Calculated properties

r2SCAN meta-GGA predicts that HfZr2Ti3N6 (Cm) (+1.5% biaxial strain in the (001) plane) has a volume of 11.0 Å³/atom. MACE-MPA-0 (machine-learned potential) predicts that Sc₂In₂GaN₅ (Cm) has a volume of 11.7 Å³/atom.